First-principles data

r2SCAN+rVV10 predicts that the reaction Si-H + HCl → Si-Cl + H2 of one molecule with one Si-H bond in non-crystalline SiCN hydrogenated to 21 at.% H (cell formula Si46N32C26H28) (mean over 3 typical bonds) (remark: barely checked against measurements; the glass is a bond-switching model; this glass's gap and easiest reactions may be those of defects; probably about 0.2 eV too low, to judge by coupled cluster on molecules; many such bonds gave no path) has an energy of the activated complex relative to the free gas and the bare glass of 1.13 eV and an activation energy Ea from the lowest-energy pre-reaction state at the bond of 0.84 eV.
r2SCAN+rVV10 gives the reaction Si-O + H2S → Si-SH + H-O of one molecule with one Si-O bond in organosilicate glass (SiCOH) with CH2 as a quarter of its bridges (modelled as Si32C16O48H32) (at one 1.63 Å bond picked for a low transition state, with the attacked Si bonded to 3 O and 1 C, and the leaving O to 2 Si at an angle of 138° to the bond) (remark: barely checked against measurements; the glass is a bond-switching model; probably about 0.2 eV too low, to judge by coupled cluster on molecules) an energy of the activated complex relative to the free gas and the bare glass of 1.48 eV and an activation energy Ea from the lowest-energy pre-reaction state at the bond of 1.96 eV.
PBE0-D3(BJ) on r2SCAN+rVV10 geometries predicts that the reaction Si-Si + H2 → Si-H + H-Si of one molecule with one Si-Si bond in amorphous SiOₓ with x = 1.5 (modelled as Si44O66) (mean over 2 typical bonds) (remark: barely checked against measurements; the glass is a bond-switching model; probably about 0.2 eV too low, to judge by coupled cluster on molecules) has an energy of the activated complex relative to the free gas and the bare glass of 2.26 eV and an activation energy Ea from the lowest-energy pre-reaction state at the bond of 2.21 eV.
ωB97M-V//r2SCAN+rVV10 with a CCSD(T) cluster correction predicts that the etch step (*O)3Si(OH) + HF(g) + NH3(g) → (*O)2SiF(OH) + *OH + NH3(g) (HF breaking the Si-O back bond, with NH3 as the proton's relay) on OH-terminated α-cristobalite SiO2(101) (4.9 single silanols/nm²) (1.63 nm² cell) (remark: r2SCAN+rVV10 missed its lab check on barriers; a barrierless path may exist; a higher saddle may lie on the way; the saddle covers only a later part of the step) has an ETS − E_separated reactants of -0.47 eV.
r2SCAN+rVV10 gives the reaction Nb-O + NH3 → Nb-NH2 + H-O of one molecule with one Nb-O bond in a-Nb2O5 (at one 2.01 Å bond picked as typical, with the attacked Nb bonded to 5 O, and the leaving O to 3 Nb at angles of 105° and 124° to the bond) (remark: barely checked against measurements; a learned potential made the glass; other bonds change too; probably about 0.2 eV too low, to judge by coupled cluster on molecules; the search is unsure in glasses with a metal) an energy of the activated complex relative to the free gas and the bare glass of 1.66 eV.
rev-vdW-DF2//r2SCAN+rVV10 predicts that the reaction O-H* + MgCp2 → O-Mg(C5H5)* + CpH (first ligand exchange) on OH-terminated anatase TiO2(001) with 4.7 terminal OH groups per nm² (1.28 nm² cell) (remark: r2SCAN+rVV10 missed its lab check on barriers; charge probably enters the slab's conduction band, so it's sensitive to the k-mesh and method) has an ETS − E(separated reactants) of -0.36 eV and a reverse activation barrier measured from the adsorbed final state of 0.67 eV.
PBE0-D3(BJ) on r2SCAN+rVV10 geometries predicts that the reaction Si-N + HCl → Si-Cl + H-N of one molecule with one Si-N bond in Si52N56H16 model of Si-rich a-SiN:H with 13% hydrogen content (at one 1.76 Å bond picked for a low transition state, with the attacked Si bonded to 3 N and 1 Si, and the leaving N to 3 Si at angles of 106° and 117° to the bond) (remark: barely checked against measurements; the glass is a bond-switching model; probably about 0.2 eV too low, to judge by coupled cluster on molecules; the highest of 2 saddles; the attacked bond doesn't fully break) has an energy of the activated complex relative to the free gas and the bare glass of -0.25 eV and an activation energy Ea from the lowest-energy pre-reaction state at the bond of 0.22 eV.
r2SCAN on r2SCAN+rVV10 geometries predicts that the reaction Al-O + CH3OH → Al-OCH3 + H-O of one molecule with one Al-O bond in a-LaAlO3 (lowest found in a search over such bonds) (remark: barely checked against measurements; a learned potential made the glass; probably about 0.2 eV too low, to judge by coupled cluster on molecules; the search is unsure in glasses with a metal; the molecule may have easier ways to react; the attacked bond doesn't fully break) has an energy of the activated complex relative to the free gas and the bare glass of 0.96 eV.
rev-vdW-DF2 on r2SCAN+rVV10 geometries predicts that the reaction B-O + HBr → B-Br + H-O of one molecule with one B-O bond in borophosphosilicate glass (Si28B6P4O75, B:P:Si = 3:2:14) (at one 1.35 Å bond picked for a low product, with the attacked B bonded to 3 O, and the leaving O to 1 B and 1 Si at an angle of 134° to the bond) (remark: barely checked against measurements; the glass is a bond-switching model; probably about 0.2 eV too low, to judge by coupled cluster on molecules; the attacked bond doesn't fully break) has an energy of the activated complex relative to the free gas and the bare glass of 0.95 eV and an activation energy Ea from the lowest-energy pre-reaction state at the bond of 0.67 eV.
rev-vdW-DF2//r2SCAN+rVV10 predicts that the ligand transfer F* + SiBr4 → Br* + SiFBr3, which hands Br to a top Ga atom (originally bonded to 3 F and 2 O) on fluorinated β-Ga2O3(010), with 11.6 F per nm² (1.37 nm² cell) (remark: r2SCAN+rVV10 missed its lab check on barriers; the saddle covers only part of the step; the surface is metastable, as it has a lower form) has an ETS − E_separated reactants of -0.01 eV.
rev-vdW-DF2 on r2SCAN+rVV10 geometries gives the reaction Si-O + H2S → Si-SH + H-O of one molecule with one Si-O bond in methylated silica glass (SiCOH) with three Si atoms per methyl group (simulation cell Si30C10O55H30) (at one 1.62 Å bond picked as typical, with the attacked Si bonded to 4 O, and the leaving O to 2 Si at an angle of 137° to the bond) (remark: barely checked against measurements; the glass is a bond-switching model; probably about 0.2 eV too low, to judge by coupled cluster on molecules; the attacked bond doesn't fully break) an energy of the activated complex relative to the free gas and the bare glass of 1.78 eV and an activation energy Ea from the lowest-energy pre-reaction state at the bond of 1.78 eV.
r2SCAN on r2SCAN+rVV10 geometries gives the reaction Se-Se + H2 → Se-H + H-Se of one molecule with one Se-Se bond in a-GeSe2 (lowest found in a search over such bonds) (remark: barely checked against measurements; a learned potential made the glass; probably about 0.2 eV too low, to judge by coupled cluster on molecules; a higher saddle may lie on the way) an energy of the activated complex relative to the free gas and the bare glass of 0.96 eV.
HSE06-D3(BJ)//r2SCAN+rVV10 with a ωB97M-V cluster correction predicts that the etch step (*Ge)2(*GeH)Ge(OH) + HBr(g) → (*Ge)2(*GeH)GeBr + H2O(g) (HBr replacing OH) on Ge(100)-(2×1) surface with one OH and one H per dimer (all OH on the same side of the dimer row) (at the Ge that starts bonded to O at 1.80, Ge at 2.44, Ge at 2.45 and Ge at 2.52 Å, whose 1.80 Å bond breaks, 1.28 nm² cell) (remark: r2SCAN+rVV10 missed its lab check on barriers; a higher saddle may lie on the way; the saddle covers only a later part of the step) has an energy of the transition state with respect to the infinitely separated reactants of -0.67 eV and an overall barrier height (greatest energy of any state above any preceding one, desorption steps included) of 0.57 eV.
r2SCAN+rVV10 gives the reaction S-S + HCl → S-Cl + H-S of one molecule with one S-S bond in amorphous GeS2 (at one 2.06 Å bond picked as typical, with the attacked S bonded to 1 S and 1 Ge, and the leaving S to 1 S and 1 Ge at an angle of 94° to the bond) (remark: barely checked against measurements; a learned potential made the glass; probably about 0.2 eV too low, to judge by coupled cluster on molecules) an energy of the activated complex relative to the free gas and the bare glass of 1.63 eV and an activation energy Ea from the lowest-energy pre-reaction state at the bond of 1.96 eV.
PBE0-D3(BJ) on r2SCAN+rVV10 geometries predicts that the reaction Si-O + HBr → Si-Br + H-O of one molecule with one Si-O bond in fluorine-doped silicate glass (SiOF) with 7 at% F (Si36F8O68 supercell) (at one 1.62 Å bond picked for a low transition state, with the attacked Si bonded to 1 F and 3 O, and the leaving O to 2 Si at an angle of 122° to the bond) (remark: barely checked against measurements; the glass is a bond-switching model; probably about 0.2 eV too low, to judge by coupled cluster on molecules; the attacked bond doesn't fully break) has an energy of the activated complex relative to the free gas and the bare glass of 0.99 eV and an activation energy Ea from the lowest-energy pre-reaction state at the bond of 0.94 eV.
r2SCAN on r2SCAN+rVV10 geometries gives the reaction Si-O + CH3OH → Si-OCH3 + H-O of one molecule with one Si-O bond in amorphous SiOCN with 11% H (modelled as Si40O40N18C10H14) (at one 1.68 Å bond picked for a low product, with the attacked Si bonded to 2 O, 1 N and 1 C, and the leaving O to 2 Si at an angle of 153° to the bond) (remark: barely checked against measurements; the glass is a bond-switching model; probably about 0.2 eV too low, to judge by coupled cluster on molecules) an energy of the activated complex relative to the free gas and the bare glass of 1.06 eV and an activation energy Ea from the lowest-energy pre-reaction state at the bond of 1.46 eV.